compound & case & method & remark & enthalpy at 298 K with respect to the infinitely separated reactants [kJ mol⁻¹] \\
\hline
the product complex of the gas-phase abstraction ReCl5 + H → ReCl4 + HCl & quartet & r2SCAN-D4//ωB97X-D3(BJ) & not checked against measurements; strong spin-orbit coupling is left out & -181.6 \\